Computed values

## atomic C adsorbed on Ir(111) precovered with 7.8 CO per nm², 1.03 nm² cell
rev-vdW-DF2 results
remark: this method missed its lab check on clean surfaces
formation energy (against CH4(g) and H2(g)): 1.83 eV
change in adsorption energy from the clean surface (positive if weaker): 0.44 eV

## CH₃O on the Ru(101̄5) surface at a trimethylenemethane precoverage of 2.2 nm⁻², 1.35 nm² cell, tmm: trimethylenemethane
optB88-vdW//rev-vdW-DF2 results
remark: the same calculation in rev-vdW-DF2 missed its lab check on clean surfaces; the layer rearranges into a lower form than its reference; the search may have missed a lower arrangement of the layer
formation energy (against CH4(g), H2O(g) and H2(g)): 0.04 eV
change in adsorption energy from the clean surface (positive if weaker): 0.15 eV

## atomic H coadsorbed with 9.9 preadsorbed F atoms per nm² on Rh(111), surface cell area 1.01 nm²
rev-vdW-DF2 results
remark: this method missed its lab check on clean surfaces
formation energy (against H2(g)): -0.33 eV
change in adsorption energy from the clean surface (positive if weaker): 0.19 eV